First-principles data

Q: What does r2SCAN+rVV10 give for the reaction Si-CH3 + H2O → Si-OH + CH4 of one molecule with one Si-CH3 bond in hydrogenated amorphous SiC with 42 atomic percent hydrogen (simulated as Si40C44H60) (attack at Si in 4-fold C coordination, breaking a typical 1.89 Å bond to C, which has 3 H and 1 Si nearest neighbors and bond angles of 104°, 109° and 122° with that bond) (remark: this method missed its lab check on reaction energies; the glass is a bond-switching model)?
A: The reaction energy (relative to the gas-phase molecule and pristine glass, by-product in the gas phase, negative if exothermic) is -1.32 eV.

Q: What does r2SCAN+rVV10 give for the reaction H* + H* → H2(g) (recombinative desorption) at two neighbouring atoms of a step's edge (C-H and C-H) on bilayer-stepped 4H-SiC(0001):H surface (2.62 nm² surface cell)?
A: The ZPE(separated products) − ZPE(initial state) is -0.34 eV.

Q: What does DFT-PBEsol give for an interstitial N solute at the [1-10] Σ11 (113) symmetric tilt grain boundary in C1 NiSi2 (one solute per 0.72 nm² of boundary area) (remark: not checked against measurements)?
A: The Rice-Wang embrittlement energy per solute atom, signed negative for embrittlers and positive for cohesion enhancers, solute at its lowest-energy site on either fracture surface is -0.62 eV.

Q: What does RPBE on rescaled rev-vdW-DF2 geometries give for one hafnium atom substituting for nickel in the uppermost plane of the nickel-terminated (100) face of delta-Ni2Si (indices refer to a cell with b < a < c) (remark: the same calculation in rev-vdW-DF2 missed its lab check on pure metals; the clean slab may be magnetic)?
A: The reaction energy for substituting Hf for Ni, consuming solid Hf and forming ferromagnetic solid Ni is 0.29 eV.

Task: estimate the r2SCAN+rVV10 result for a free-standing (-111) slab of monoclinic (P21/c) Hf0.5Zr0.5O2 with 5 cation layers (ordering: alternating Hf/Zr planes, cell: 2×1, adsorbates: none) (remark: this method missed its lab check).
Answer: bulk-referenced out-of-plane strain between cation planes 1 and 2 (labeled from the surface, two-face average) 0.5 % and bulk-referenced out-of-plane strain between cation planes 2 and 3 (labeled from the surface, two-face average) 0.2 %

Task: estimate the DFT-HSE06 result for a single O2 molecule in an interstitial position in amorphous InGaZnO4 (remark: a learned potential made the glass; not checked against measurements, and a related check on crystals missed).
Answer: standard deviation over sites beside voids of the effective correlation energy U 0.48 eV

Q: What does ωB97M-V/SMD//B3LYP-D4 with no outer waters give for HI(aq) (singlet)?
A: The IAO charge on the most negative donor atom is -0.08 e and the IAO partial charge of the most positively charged hydrogen atom is 0.083 e.

Task: estimate the r2SCAN+rVV10 with PBEsol's Born charges and ε∞ result for rutile TiO2 with 2 Sc for Ti and 2 Sb for Ti in 8 formula units (lowest arrangement found, stress-free, space group C2/m, the ideal rutile cell's axes a ≤ b, single domain at 0 K and fixed strain) (remark: this method missed its lab check; undoped rutile TiO2 comes out much too soft).
Answer: relative permittivity ε_r in the b direction from the D–E chord between ±1 MV/cm 47.4, P(1 MV/cm) − P(0) along b 4.11 μC/cm² and energy stored per unit volume in a 1 MV/cm field parallel to b 2.06 J/cm³

Q: What does r2SCAN-D4//ωB97X-D3(BJ) give for gaseous Zr(NH2)(NMe2) (name: amido(dimethylamido)zirconium) (remark: not checked against measurements)?
A: The vertical detachment energy of the anion is 0.34 eV.

Q: What does PBE0-D3(BJ) give for gaseous InMe3(NCMe) (NCMe: acetonitrile)?
A: The dipole moment of the molecule, μ is 6.82 D, the HOMO eigenvalue is -6.25 eV, the calculated ε_LUMO − ε_HOMO is 5.54 eV, the zero-point energy (ZPE) is 398.7 kJ mol⁻¹, the absolute entropy at 298 K (standard state) is 494 J/(mol K) and the calculated harmonic wavenumber of the strongest IR absorption band is 720 cm^-1.

Task: estimate the RPBE on rescaled PBEsol geometries result for the (3 2 -1)-oriented surface of molybdenum disilicide (C11b structure, unreconstructed, vicinal to (110), third lowest-energy edge termination in PBEsol at midway chemical potentials, whose least coordinated atom is Mo with 5 neighbours, with 1 fewer Si atom per period than the crystal and its terraces would have) (remark: not checked against measurements).
Answer: surface energy σ (chemical potentials midway between the pure elements' limits) 2.43 J m-2

Q: What does DFT-r2SCAN give for oxygen interstitial defect in a-In-Ga-O, In/Ga = 2/1 (charge -1, bonds r(Ga–O) = 1.93 Å and 1.97 Å, r(In–O) = 2.26 Å) (remark: a learned potential made the glass)?
A: The AIM charge q(O) of that atom is -1.02 e.

Task: estimate the PBE0-D3(BJ) result for gaseous AuMe3(NCMe) (NCMe: acetonitrile).
Answer: dipole moment of the molecule, μ 7.09 D, HOMO eigenvalue -5.84 eV, calculated ε_LUMO − ε_HOMO 5.11 eV, zero-point energy (ZPE) 409.5 kJ mol⁻¹, absolute entropy at 298 K (standard state) 481 J/(mol K) and calculated harmonic wavenumber of the strongest IR absorption band 3027 cm^-1

Q: What does r2SCAN ΔSCF on r2SCAN+rVV10 geometries give for an In atom (in C2H6In; bonded to 2 C, and to F of the surface) of reacted InMe3 (split into C2H6FIn (with F from the slab, with no bond to the surface) and CH3 (on Si)) on Si(100)-(2×1) with two F atoms per dimer, one at each end (0.85 nm⁻² coverage) (remark: not checked against measurements; other products may be lower)?
A: The In 3d5/2 core-level shift vs. In bonded to 3 C in gas-phase TMIn is 0.69 eV, the initial-state part of the In 3d5/2 shift (relative to In bonded to 3 C in gaseous InMe3) is 1.85 eV and the final-state (screening) part of the In 3d5/2 shift (relative to In bonded to 3 C in gaseous InMe3) is -1.16 eV.

Task: estimate the ωB97X-D3(BJ) result for the transition state of the gas-phase oxygen transfer MoO2(acac)2 + CO → MoO(acac)2 + CO2 (singlet path; acac: acetylacetonate) (remark: spin-contaminated).
Answer: abs(ν_imag) 1079 cm^-1, bond length d_Mo–C of the additional bond between the two reacting species 3.07 Å, MBO of the extra Mo–C bond between the two reactants 0.19, sum of Hirshfeld charges on the atoms of the first reactant 0.05 e and magnitude of the net spin population on the first reactant's atoms 0.35

Q: What does optB88-vdW//PBE0-D3(BJ) give for the gas-phase reaction MoCp(CO)2(NO) → MoCp(CO)(NO) + CO (remark: the same calculation in ωB97M-V missed its lab check; a ground state's spin is unsure)?
A: The 298 K enthalpy of reaction is 228.1 kJ mol⁻¹.

Task: estimate the optB88-vdW//r2SCAN+rVV10 result for the reaction FC6H4NH2 → C6H5FN* + H* (by N-H scission, opening one of the surface's Si-N bonds) on amorphous Si3N4 with 4.3 NH2 and 4.3 NH per nm² (1.16 nm² cell) (remark: r2SCAN+rVV10 missed its lab check on barriers; a lower path may exist; its edge-sharing tetrahedra may be unusually reactive; one patch of a glass that a learned potential made; the slab has a lower form).
Answer: transition-state energy referenced to the reactants at infinite separation 0.59 eV

Q: What does PBE0-D3(BJ)//ωB97X-D3(BJ) give for the electron-attachment-induced fragmentation of vapor-phase CF2Br into CFBr⁻ and neutral F (remark: not checked against measurements)?
A: The 0 K thermochemical limit for the reaction is 2.80 eV.

Q: What does RPBE give for cubic titanium nitride (Fm-3m) (under (001)[100] shear, all other stress components relaxed)?
A: The true (Cauchy) shear stress when sheared by 1.4% is 2.29 GPa, the true (Cauchy) shear stress when sheared by 3.5% is 5.67 GPa, the true (Cauchy) shear stress when sheared by 7% is 11.2 GPa, the true (Cauchy) shear stress when sheared by 10.5% is 16.5 GPa, the true (Cauchy) shear stress when sheared by 14% is 21.7 GPa and the true (Cauchy) shear stress when sheared by 17.5% is 26.6 GPa.

Q: What does DFT-r2SCAN give for a Ga atom (bonded to 4 O; 3.92 Å from the defect) at interstitial H (charge -1; as a hydroxyl; nearest metals In at 2.5 Å, In at 2.6 Å, In at 2.6 Å, Ga at 2.9 Å and In at 3.0 Å) in amorphous In-Ga-Zn oxide (In:Ga:Zn = 1:2:1) (remark: not checked against measurements; a learned potential made the glass; it may ionize in a larger cell; metals trap two of the electrons, and in HSE06 such forms are almost never as stable as charge +1; includes a lasting rearrangement of the glass; without the cell's charged background, about 0.2 eV higher per unit of positive charge; with the core hole its sign may differ)?
A: The Ga 1s BE shift (initial state only) vs. mean Ga BE of the defect-free film is -0.17 eV and the ΔE_B(Ga 1s, initial state) with respect to the same site in the defect-free cell is 0.01 eV.

Q: What does DFT-r2SCAN give for an O atom (bonded to 1 In, 1 Ga and 1 Zn; 3.07 Å from the defect) at an O vacancy holding two H (charge +2; as one H on metal and a hydroxyl; the missing O was bonded to 1 In, 1 Ga and 2 Zn; nearest metals Ga at 1.9 Å, Zn at 2.0 Å, Zn at 2.2 Å, In at 3.1 Å and Ga at 3.5 Å) in amorphous In-Ga-Zn-O (In:Ga:Zn = 1:3:6) (remark: not checked against measurements; a learned potential made the glass; without the cell's charged background, about 0.2 eV higher per unit of positive charge; with the core hole its sign may differ)?
A: The O 1s BE shift (initial state only) vs. mean O BE of the defect-free film is 0.10 eV and the ΔE_B(O 1s, initial state) with respect to the same site in the defect-free cell is 0.12 eV.

Q: What does B2GP-PLYP-D3(BJ)//ωB97X-D3(BJ) give for the electron-attachment-induced fragmentation of vapor-phase SFBr into SF⁻ and neutral Br (remark: not checked against measurements)?
A: The 0 K thermochemical limit for the reaction is 0.03 eV.

Task: estimate the HISS result for Ga-on-Hf substitutional defect near the amorphous HfO2/amorphous InGaZn4O7 heterointerface (6.1 Å from interface 1 in a-HfO2, coordinated by 7 O) (remark: one site in one model; shallow levels aren't counted; includes a wider rearrangement of the stack).
Answer: preferred charge state for a Fermi level at the valence band top of amorphous InGaZn4O7 1 e and equilibrium charge state at E_F = E_C in a-InGaZn4O7 -1 e

Q: What does RPBE give for interstitial B at the metastable form of the coincidence interface of Al-terminated θ-CuAl2(001) with N-terminated WC-type TaN(0001) (1 solute per 1.08 nm², 3:15 surface unit cell match, twist angle 15°, TaN strain 0.1% and -3.7%) (remark: the same calculation in r2SCAN missed its lab check; an idealized interface, with no sites tried inside the TaN; the clean interface may be only metastable; a lower structure may exist; the fracture surfaces are metastable; the conductor would break within itself first)?
A: The Rice-Wang change in work of separation per solute atom, solute on the TaN fracture surface (negative if embrittling) is -2.03 eV.